| crystal | system | method | remark | closest bonding distance of adsorbate Cl to surface Y [angstrom] | closest bonding distance of adsorbate Hf to surface O [angstrom] | largest change in Hf–Cl bond distance upon adsorption [angstrom] |
|---|---|---|---|---|---|---|
| HfCl4 adsorbed on bare bixbyite Y2O3(111) | coverage 0.52 per nm², intact | r²SCAN+rVV10 | at best metastable, as a reacted form is lower in r2SCAN+rVV10 | 2.88 | 1.88 | 0.219 |